{"formula": "monoclinic HfO2", "case": "interstitial Cu atom next to substitutional Sc on the Hf site, charge +1, spin 1/2, about C1 symmetry, nucleus: O with 1 Cu at 1.93 Å and 3 Hf at 2.15 to 2.21 Å, 1.93 Å from the atom with the most spin", "xc": "hybrid DFT (HSE06)", "smallest-magnitude principal value of the ¹⁷O hyperfine tensor [MHz]": -24.8, "¹⁷O principal hyperfine coupling constant (middle by magnitude) [MHz]": -25.0, "principal component of A(¹⁷O) with the largest absolute value [MHz]": -71.8, "core spin-polarisation contribution to A_iso(¹⁷O) [MHz]": 12.4}